With PET-MAD-S 1.6 (machine-learned potential), we obtain for a neutral Se vacancy in PtSeTe (space group P21/m) (24-atom cell, from the pure elements) (remark: doubtful: it relaxed to a cell whose proportions differ from the given one's by over 8%) an E$_{form}$ of 1.7 eV. With SevenNet-0 (machine-learned potential), we obtain for a neutral Ir-on-Ti antisite in CaTi2IrO8 (space group Cmmm) (24-atom cell, from the pure elements) an E$_{form}$ of 6.4 eV. Calculations on neutral Cu on the Te site ($\mathrm{Cu_{Te}}$) (6-fold site) in CuLaCaTe$_{3}$ (space group No. 63) (36-atom supercell, referenced to the pure elements) with hybrid DFT (HSE06) (remark: doubtful: it includes the strain energy of another functional's geometry) yield an E$_{form}$ of 4.2 eV. Calculations on a neutral missing Sc atom ($\mathrm{V_{Sc}}$) in Al$_{3}$Pd$_{2}$Sc$_{3}$Si (space group No. 157) (54-atom supercell, referenced to the pure elements) with r2SCAN+D3(BJ)-ATM yield an E$_{form}$ of 3.0 eV. With DFT-PBEsol, we obtain for a neutral missing Ca atom ($\mathrm{V_{Ca}}$) in CuAuCa$_{2}$ (space group No. 123) (32-atom supercell, referenced to the pure elements) an E$_{form}$ of 2.1 eV. Calculations on a neutral missing La atom ($\mathrm{V_{La}}$) (next to 8 La and 4 Sn) in SnLa$_{6}$Ge (space group No. 123) (32-atom supercell, referenced to the pure elements) with r2SCAN+SOC yield an E$_{form}$ of 1.2 eV. With MACE-MPA-0 (machine-learned potential), we obtain for a neutral missing Mg atom ($\mathrm{V_{Mg}}$) (site 1 of 2) in La$_{4}$Mg$_{3}$ (space group No. 65) (28-atom supercell, Mg-rich conditions) an E$_{form}$ of 1.0 eV. Calculations on a neutral missing La atom ($\mathrm{V_{La}}$) in Al$_{3}$PtLa$_{2}$ (space group No. 166) (24-atom supercell, referenced to the pure elements) with PET-MAD-S 1.6 (machine-learned potential) yield an E$_{form}$ of 2.2 eV. With optPBE-vdW, we obtain for a neutral missing Mo atom ($\mathrm{V_{Mo}}$) in GaFeMo (space group No. 189) (27-atom supercell, referenced to the pure elements) (remark: doubtful: it includes the strain energy of another functional's geometry) an E$_{form}$ of 1.6 eV. With optPBE-vdW, we obtain for neutral Mg on the Au site ($\mathrm{Mg_{Au}}$) in Au$_{2}$Mg$_{2}$Ca (space group No. 123) (30-atom supercell, referenced to the pure elements) (remark: doubtful: it includes the strain energy of another functional's geometry) an E$_{form}$ of 1.6 eV. Calculations on the neutral C self-interstitial ($\mathrm{C_{i}}$) in NbHf$_{3}$C$_{4}$ (space group No. 65) (32-atom supercell, referenced to the pure elements) with OFR2 (remark: doubtful: it includes the strain energy of another functional's geometry) yield an E$_{form}$ of 4.4 eV. Calculations on a neutral missing N atom ($\mathrm{V_{N}}$) (site 4 of 7) in Al$_{4}$Ga$_{2}$InN$_{7}$ (space group No. 160) (42-atom supercell, referenced to the pure elements) with SevenNet-0 (machine-learned potential) yield an E$_{form}$ of 4.3 eV. With r2SCAN+D3(BJ), we obtain for a neutral missing Sc atom ($\mathrm{V_{Sc}}$) (next to 6 Cu, 2 Mg and 6 Sc) in Cu$_{5}$Sc$_{6}$Mg (space group No. 65) (36-atom supercell, referenced to the pure elements) an E$_{form}$ of 0.8 eV. With vdW-DF3-opt2, we obtain for a neutral missing Te atom ($\mathrm{V_{Te}}$) (site 4 of 5) in ZnHg$_{3}$MgTe$_{5}$ (space group No. 8) (30-atom supercell, referenced to the pure elements) (remark: doubtful: it includes the strain energy of another functional's geometry) an E$_{form}$ of 3.2 eV. Calculations on a neutral missing Br atom ($\mathrm{V_{Br}}$) in BaH$_{2}$O$_{7}$Br$_{2}$ (space group No. 15) (24-atom supercell, referenced to the pure elements) with DFT-PBEsol yield an E$_{form}$ of 1.1 eV. With DFT (r2SCAN), we obtain for a neutral Cu-on-Se antisite (4-fold site) in CsCuZrSe3 (space group Cmcm) (36-atom cell, from the pure elements) an E$_{form}$ of 4.0 eV. Calculations on the neutral Hf self-interstitial ($\mathrm{Hf_{i}}$) in Hf$_{4}$BaS$_{8}$ (space group No. 166) (26-atom supercell, referenced to the pure elements) with r2SCAN+SOC (remark: doubtful: it includes the strain energy of another functional's geometry) yield an E$_{form}$ of 1.9 eV. With DFT (LDA), we obtain for neutral Hg on the Te site ($\mathrm{Hg_{Te}}$) in Hg$_{2}$Cd$_{2}$S$_{3}$Te (space group No. 6) (32-atom supercell, referenced to the pure elements) an E$_{form}$ of 1.6 eV. Calculations on a neutral missing Zr atom ($\mathrm{V_{Zr}}$) in Zr$_{2}$Br$_{3}$Cl$_{3}$ (space group No. 189) (24-atom supercell, referenced to the pure elements) with r2SCAN+D3(BJ) yield an E$_{form}$ of 1.7 eV. With SevenNet-0 (machine-learned potential), we obtain for the neutral Ag self-interstitial ($\mathrm{Ag_{i}}$) in Ag$_{3}$Sr$_{5}$ (space group No. 69) (32-atom supercell, Sr-rich conditions) an E$_{form}$ of 0.8 eV. Calculations on a neutral Al vacancy in MgZr2Al (space group P4/mmm) (36-atom cell, from the pure elements) with DFT-PBEsol yield an E$_{form}$ of 3.2 eV. With optPBE-vdW, we obtain for a neutral P vacancy (next to 3 Al and 1 Ga) in GaAl3P2As2 (space group R3m) (32-atom cell, from the pure elements) (remark: doubtful: it includes the strain energy of another functional's geometry) an E$_{form}$ of 3.8 eV. Calculations on the neutral H interstitial ($\mathrm{H_{i}}$) in AgAuPt$_{2}$Sc$_{4}$ (space group No. 166) (32-atom supercell, referenced to the pure elements) with DFT (r2SCAN) yield an E$_{form}$ of 0.0 eV. With TM, we obtain for a neutral missing I atom ($\mathrm{V_{I}}$) (site 2 of 3) in AgNa$_{4}$I$_{5}$ (space group No. 166) (30-atom supercell, referenced to the pure elements) (remark: doubtful: it includes the strain energy of another functional's geometry) an E$_{form}$ of 3.9 eV. With r2SCAN+SOC, we obtain for a neutral missing Sn atom ($\mathrm{V_{Sn}}$) in Sn$_{2}$NiLa$_{6}$ (space group No. 157) (27-atom supercell, referenced to the pure elements) (remark: doubtful: the cells may differ in a second way, such as a distortion that only some of them made, so their differences needn't come from the stated change) an E$_{form}$ of 3.0 eV. With DFT (LDA), we obtain for neutral Si on the Ge site ($\mathrm{Si_{Ge}}$) in Si$_{2}$GeSn (space group No. 24) (32-atom supercell, referenced to the pure elements) (remark: doubtful: it includes the strain energy of another functional's geometry) an E$_{form}$ of 0.1 eV. With AM05, we obtain for the neutral Hg self-interstitial ($\mathrm{Hg_{i}}$) in Hg$_{3}$MgSe$_{2}$Te$_{2}$ (space group No. 35) (32-atom supercell, referenced to the pure elements) (remark: doubtful) an E$_{form}$ of 1.2 eV. Calculations on neutral In on the Te site ($\mathrm{In_{Te}}$) (site 1 of 3) in Ga$_{2}$In$_{3}$Te$_{5}$ (space group No. 12) (30-atom supercell, referenced to the pure elements) with DFT (r2SCAN) yield an E$_{form}$ of 0.6 eV. Calculations on a neutral missing Cu atom ($\mathrm{V_{Cu}}$) (site 3 of 3) in InZn$_{3}$Cu$_{4}$La$_{2}$ (space group No. 115) (30-atom supercell, referenced to the pure elements) with DFT (r2SCAN) yield an E$_{form}$ of 0.6 eV. Calculations on a neutral missing Al atom ($\mathrm{V_{Al}}$) in Al$_{4}$FeSc$_{2}$Si$_{2}$ (space group No. 139) (36-atom supercell, referenced to the pure elements) with r2SCAN+rVV10 yield an E$_{form}$ of 2.4 eV. Calculations on neutral Cd on the Te site ($\mathrm{Cd_{Te}}$) (site 4 of 4) in Zn$_{3}$CdTe$_{4}$ (space group No. 160) (32-atom supercell, referenced to the pure elements) with DFT-PBEsol yield an E$_{form}$ of 3.0 eV. Calculations on a neutral Zn-on-Ru antisite (next to 6 Ru, 6 Ti and 2 Zn) in Ti5Ru6Zn (space group Immm) (24-atom cell, from the pure elements) with PET-OMat-S (machine-learned potential) yield an E$_{form}$ of 0.7 eV.